Q: What does transition-state theory on optB88-vdW//r2SCAN+rVV10 give for the reaction AlHMe2 → AlMe2* + H* (AlHMe2 = hydridodimethylaluminium) on pristine (100) surface of TiN (at a gas pressure of 10 Pa, in a 1.16 nm² simulation cell) (remark: r2SCAN+rVV10 missed its lab check on sticking probabilities; a structure isn't fully relaxed; the product can fall back, so it assumes a further step that takes 1 s; with estimated vibrations)?
A: The log10(r_net / s⁻¹) per site at 150 °C, competing reactions neglected is -17.0, the log10(r_net / s⁻¹) per site at 250 °C, competing reactions neglected is -13.9, the log10(r_net / s⁻¹) per site at 350 °C, competing reactions neglected is -11.8 and the log10(r_net / s⁻¹) per site at 450 °C, competing reactions neglected is -10.3.

Q: What does transition-state theory on HSE06-D3(BJ)//r2SCAN+rVV10 give for the reaction N-H* + MoO2Cl2 → N-MoO2Cl* + HCl at a full inhibitor layer of hexafluoroacetylacetone (enol) (bound by Hhfac + NH2* → C5HO2F6* + NH3; 1.7 per nm²) on a-Si3N4 slab terminated by NH2 (4.3 nm⁻²) and NH (4.3 nm⁻²) (at a gas pressure of 10 Pa, in a 1.16 nm² simulation cell) (remark: not checked against measurements; its edge-sharing tetrahedra may be unusually reactive; one patch of a glass that a learned potential made; the slab has a lower form; with estimated vibrations)?
A: The log10(r_net / s⁻¹) per site at 250 °C, competing reactions neglected is -6.2, the log10(r_net / s⁻¹) per site at 400 °C, competing reactions neglected is -5.1 and the log10(r_net / s⁻¹) per site at 550 °C, competing reactions neglected is -4.3.

Q: What does transition-state theory on r2SCAN+rVV10 give for the reaction [C4H9O3P]H* + Hf(OtBu)4 → [C4H9O3P]Hf(OtBu)3* + tBuOH (Hf(OtBu)4 = tetrakis(tert-butoxo)hafnium) at a full inhibitor layer of butylphosphonic acid (bound by BuPO3H2 + OH* → PC4H10O3* + H2O; 3.4 per nm²) on OH-terminated amorphous SiO2 (4.1 OH nm⁻²) (at a gas pressure of 10 Pa, in a 1.45 nm² simulation cell) (remark: not checked against measurements; a chelated product may be lower; crowded by its periodic images; from a constrained structure, not a true saddle; one patch of a glass that a learned potential made; the slab has a lower form; the top may be a constrained point on the way into the layer; with estimated vibrations)?
A: The log10(r_net / s⁻¹) per site at 150 °C, competing reactions neglected is -2.3, the log10(r_net / s⁻¹) per site at 250 °C, competing reactions neglected is -3.5 and the log10(r_net / s⁻¹) per site at 350 °C, competing reactions neglected is -4.2.

Q: What does transition-state theory on rev-vdW-DF2//r2SCAN+rVV10 give for the reaction Hf(NMe2)4 → C8H23HfN4* + H* (by C-H scission; Hf(NMe2)4 = tetrakis(dimethylamido)hafnium) at a full inhibitor layer of 1,2,4-triazole (bound by triazole → C2H3N3*; 3.8 per nm²), less one molecule per cell, on bare Ru(0001) (1.57 nm² cell, gas at 10 Pa) (remark: not checked against measurements; an unconfirmed saddle; assumes that the H is carried off; with estimated vibrations)?
A: The log10(r_net / s⁻¹) per site at 150 °C, competing reactions neglected is -2.1, the log10(r_net / s⁻¹) per site at 250 °C, competing reactions neglected is -3.0 and the log10(r_net / s⁻¹) per site at 350 °C, competing reactions neglected is -3.6.

Q: What does transition-state theory on rev-vdW-DF2//r2SCAN+rVV10 give for the reaction [C5H7O2]* + HfCl4 → Cl* + [C5H7O2]HfCl3* at a full inhibitor layer of acetylacetone (enol) (bound by Hacac → C5H7O2* + ½ H2; 2.7 per nm²) on clean (110) facet of W (at a gas pressure of 10 Pa, in a 1.48 nm² simulation cell) (remark: not checked against measurements; a higher saddle may lie on the way; an unconfirmed saddle; the product can fall back, so it assumes a further step that takes 1 s; with estimated vibrations)?
A: The log10(r_net / s⁻¹) per site at 150 °C, competing reactions neglected is -15.9, the log10(r_net / s⁻¹) per site at 250 °C, competing reactions neglected is -15.5 and the log10(r_net / s⁻¹) per site at 350 °C, competing reactions neglected is -15.2.

Q: What does transition-state theory on r2SCAN+rVV10 give for the reaction [C2H3O2]* + MoO2Cl2 → Cl* + [C2H3O2]MoO2Cl* at a full inhibitor layer of acetic acid (bound by AcOH + OH* → C2H3O2* + H2O; 5.7 per nm²), less one molecule per cell, on wz-CoO(0001) with 5.7 bridging OH nm⁻², as a model of the native oxide on cobalt (at a gas pressure of 10 Pa, in a 1.40 nm² simulation cell) (remark: not checked against measurements; from a constrained structure, not a true saddle; the product can fall back, so it assumes a further step that takes 1 s; with estimated vibrations)?
A: The log10(r_net / s⁻¹) per site at 250 °C, competing reactions neglected is -8.7, the log10(r_net / s⁻¹) per site at 400 °C, competing reactions neglected is -6.8 and the log10(r_net / s⁻¹) per site at 550 °C, competing reactions neglected is -7.3.

Q: What does transition-state theory on ωB97M-V//r2SCAN+rVV10 give for the reaction [C4H12NSi]* + Ru(tmm)(CO)3 → [C4H12NSi]Ru(tmm)(CO)2* + CO (Ru(tmm)(CO)3 = tricarbonyl(trimethylenemethane)ruthenium) at a full inhibitor layer of bis(dimethylamino)dimethylsilane (bound by SiMe2(NMe2)2 + H* → SiC4H12N* + C2H7N; 1.8 per nm²) on OH-terminated amorphous Al2O3 (7.2 OH nm⁻²) (at a gas pressure of 10 Pa, in a 1.11 nm² simulation cell) (remark: not checked against measurements; an unconfirmed saddle; one patch of a glass that a learned potential made; the slab has a lower form; with estimated vibrations)?
A: The log10(r_net / s⁻¹) per site at 150 °C, competing reactions neglected is -18.2, the log10(r_net / s⁻¹) per site at 250 °C, competing reactions neglected is -15.0 and the log10(r_net / s⁻¹) per site at 350 °C, competing reactions neglected is -12.9.

Q: What does transition-state theory on HSE06-D3(BJ)//r2SCAN+rVV10 give for the reaction O-H* + Hf(NMe2)4 → O-Hf(NMe2)3* + HNMe2 (Hf(NMe2)4 = tetrakis(dimethylamido)hafnium) at a full inhibitor layer of trimethoxy(phenyl)silane (bound by SiPh(OMe)3 + H* → SiC8H11O2* + CH4O; 2.5 per nm²), less one molecule per cell, on OH-terminated amorphous HfO2 (6.7 OH nm⁻²) (at a gas pressure of 10 Pa, in a 1.19 nm² simulation cell) (remark: not checked against measurements; a higher saddle may lie on the way; a surface atom is drawn up, over an unknown barrier; an unconfirmed saddle; one patch of a glass that a learned potential made; the reference layer relaxed to a lower form; with estimated vibrations)?
A: The log10(r_net / s⁻¹) per site at 150 °C, competing reactions neglected is -6.4, the log10(r_net / s⁻¹) per site at 250 °C, competing reactions neglected is -6.1 and the log10(r_net / s⁻¹) per site at 350 °C, competing reactions neglected is -5.9.

Task: estimate the transition-state theory on optB88-vdW//r2SCAN+rVV10 result for the reaction O-H* + Ru(tmm)(CO)3 → O-Ru(CO)3(tmm·H)* (Ru(tmm)(CO)3 = tricarbonyl(trimethylenemethane)ruthenium) at a full inhibitor layer of acetylacetone (enol) (bound by Hacac + OH* → C5H7O2* + H2O; 3.0 per nm²), less one molecule per cell, on hydroxylated m-ZrO2(-111) surface (4.5 bridging OH/nm²) (at a gas pressure of 10 Pa, in a 1.33 nm² simulation cell) (remark: not checked against measurements; the product can fall back, so it assumes a further step that takes 1 s; the reference layer relaxed to a lower form; with estimated vibrations).
Answer: log10(r_net / s⁻¹) per site at 150 °C, competing reactions neglected -13.9, log10(r_net / s⁻¹) per site at 250 °C, competing reactions neglected -13.8 and log10(r_net / s⁻¹) per site at 350 °C, competing reactions neglected -13.7

Task: estimate the transition-state theory on rev-vdW-DF2//r2SCAN+rVV10 result for the reaction [C6H5N]H* + Ru(EtCp)2 → [C6H5N]Ru(EtCp)* + EtCpH (Ru(EtCp)2 = bis(ethylcyclopentadienyl)ruthenium) at a full inhibitor layer of aniline (bound by aniline → C6H6N* + ½ H2; 2.0 per nm²) on bare Co(0001) (1.47 nm² cell, gas at 10 Pa) (remark: not checked against measurements; with estimated vibrations).
Answer: log10(r_net / s⁻¹) per site at 150 °C, competing reactions neglected -18.5, log10(r_net / s⁻¹) per site at 250 °C, competing reactions neglected -15.2 and log10(r_net / s⁻¹) per site at 350 °C, competing reactions neglected -13.0

Task: estimate the transition-state theory on rev-vdW-DF2//r2SCAN+rVV10 result for the reaction aniline → NHPh* + H* (by N-H scission) on amorphous WO3 surface bearing 4.1 OH groups per square nanometer, a model of the native oxide on W metal (at a gas pressure of 10 Pa, in a 1.46 nm² simulation cell) (remark: this method missed its lab check on sticking probabilities; one patch of a glass that a learned potential made; the product can fall back, so it assumes a further step that takes 1 s; with estimated vibrations).
Answer: log10(r_net / s⁻¹) per site at 150 °C, competing reactions neglected -10.7, log10(r_net / s⁻¹) per site at 250 °C, competing reactions neglected -11.3, log10(r_net / s⁻¹) per site at 350 °C, competing reactions neglected -11.7 and log10(r_net / s⁻¹) per site at 450 °C, competing reactions neglected -12.0

Task: estimate the transition-state theory on ωB97M-V//r2SCAN+rVV10 result for the reaction Ge2H6 → GeH2(GeH3)* + H* (opening one of the surface's Si-Si bonds) on H-passivated Si(100)-2×1 with each dimer atom bonded to one H (at a gas pressure of 10 Pa, in a 1.18 nm² simulation cell) (remark: r2SCAN+rVV10 missed its lab check on sticking probabilities).
Answer: log10(r_net / s⁻¹) per site at 150 °C, competing reactions neglected -24.8, log10(r_net / s⁻¹) per site at 250 °C, competing reactions neglected -19.9, log10(r_net / s⁻¹) per site at 350 °C, competing reactions neglected -16.5 and log10(r_net / s⁻¹) per site at 450 °C, competing reactions neglected -14.1